With r2SCAN+U+rVV10 and HSE06, we obtain for Cs2NiO2 in I4/mmm a strongest infrared line wavenumber of 837 cm⁻¹, an I_IR of the strongest band of 792 km/mol, a total IR intensity of 1305 km/mol and a largest ω_LO among the polar modes of 891 cm⁻¹.

With r2SCAN meta-GGA, we obtain for Sr2BiAlS5 in Cmc21 a strongest infrared line wavenumber of 345 cm⁻¹, an I_IR of the strongest band of 506 km/mol, a total IR intensity of 4236 km/mol and a largest ω_LO among the polar modes of 500 cm⁻¹.